HSE06 hybrid DFT run on 4H-silicon carbide, B_C-Si_C associate, kk configuration on the C sublattice in 4H, 0 charge state, total spin 1/2, near-C1 symmetry finished: total spin population on the B atoms = 0.23 electrons, total spin population on the C atoms = 0.27 electrons, total spin population on the Si atoms = 0.50 electrons